Crystal	Symmetry	System	Theory	Remark	Result
CaMg3B16	Pm	-	PBEsol	-	alloy formation enthalpy from the Pnma parent compounds MgB₄ and CaB₄ 12.07 meV/atom
tetragonal La1 Mn4 Si4 Y1	P4/mmm	vanadium incorporated on the Mn sublattice, 1/12 substitution	PBEsol	-	electronic density of states near the Fermi level (within about 0.4 eV) 0.669 states/eV per atom; spin polarization ratio near the Fermi energy -7.36 %; net μ_spin per cell 17.96 μ_B; maximum site-projected spin moment 1.826 μ_B
Cu3AsS2Se2	Fmm2	Ge substituting for As, 1 in 4	r²SCAN	-	substitution energy -1.14 eV
tetragonal Al1 Si1 Ta4	P4/mcc	-	r2SCAN+D3(BJ)-ATM	-	electronic density of states near the Fermi level (within about 0.4 eV) 0.547 states/eV per atom
HfTiV2N4	R3m	(11-20) surface, 7.5 Å film	HSE06	-	WF 3.22 eV
MgZn3Se3Te	P3m1	(11-20) surface, 8.2 Å film	HISS	doubtful: it includes the strain energy of another functional's geometry	surface energy 0.33 J/m2
PdNb2S3Se3	Cm	sheet, 1 layer	r2SCAN+D3(BJ)	-	average nearest-neighbor distance 2.443 angstrom; distance between the outermost atomic planes 3.759 angstrom; unit cell dimension a 3.319 angstrom; cell length b 18.51 angstrom
Ba6ZnIn3Ge4	C2	-	PBEsol	-	formation energy from the elements -0.53 eV atom⁻¹
Ge8S3Te5	Cm	-	PBEsol	-	unit cell dimension a 11.52 angstrom; cell length b 15.90 angstrom; cell parameter along the c axis 4.152 angstrom
CrCo2Ga	P4/mmm	neutral Co vacancy, 32-atom cell	r²SCAN	-	electronic density of states near the Fermi level (within about 0.4 eV) 0.828 states/eV per atom
rhombohedral O6 Sr1 Ta3	R3m	-	HISS	-	electronic density of states near the Fermi level (within about 0.4 eV) 0.273 states/eV per atom
orthorhombic As2 In3 Sb1	Cmc2₁	-	HSE06	doubtful: it includes the strain energy of another functional's geometry	formation energy from the elements -0.29 eV atom⁻¹
ZrCr5MoP4	Amm2	-	r²SCAN	doubtful: it relaxed to a cell whose proportions differ from the given one's by over 8%	electronic density of states near the Fermi level (within about 0.4 eV) 0.594 states/eV per atom; spin polarization ratio near the Fermi energy -2.41 %; maximum site-projected spin moment 2.392 μ_B; alloy formation enthalpy from the P6̄m2 parent compounds ZrCr₆P₄ and ZrMo₆P₄ -102.8 meV/atom
HfCrPt6	P4/mmm	neutral Pt vacancy (next to 2 Cr, 2 Hf and 8 Pt), 32-atom cell	r²SCAN	-	electronic density of states near the Fermi level (within about 0.4 eV) 0.783 states/eV per atom; spin polarization ratio near the Fermi energy 42.07 %; net μ_spin per cell 12.65 μ_B; maximum site-projected spin moment 3.467 μ_B
orthorhombic Ba3 O9 Pb1 Ti2	Amm2	neutral Pb antisite on the Ba site (site 1 of 2), 30-atom supercell	DD-RSH-CAM	-	theoretical largest Eg near the Fermi energy 2.722 eV; theoretical E_gap (HOMO-LUMO) 2.722 eV
hexagonal Ge1 Ir1 Ti1	P6̄2c	Pb incorporated on the Ge sublattice, 1/12 substitution	SCAN+rVV10	doubtful: it includes the strain energy of another functional's geometry	substitution energy 1.93 eV